hydroxylated α-Al2O3(1-102), with 4.1 terminal OH and 4.1 bridging OH per nm², after adsorbing 3.3 HCl per nm², in-plane supercell area: 1.22 nm2 / r2SCAN+rVV10 (remark: from a provisional projection; the starting surface has a lower form) / ⟨ICOHP⟩ of intact O–Al back bonds, before modification, surface O sites taking up 1 added H -5.54 eV / ICOHP_avg,after of retained O–Al back bonds for surface O coordinated by 1 added H -4.03 eV
aluminum (100) surface, bare before adsorption, with 9.4 × 10¹⁴ S atoms/cm² adsorbed, in-plane supercell area: 1.27 nm2 / r2SCAN+rVV10 (remark: a rebuilt layer, which a real surface needn't reach; from a provisional projection) / mean ICOHP of the intact Al–Al back bonds before modification, for surface Al bonded to 2 S of the added atoms -2.03 eV / mean ICOHP of the intact Al–Al back bonds after modification, for surface Al bonded to 2 added S -1.60 eV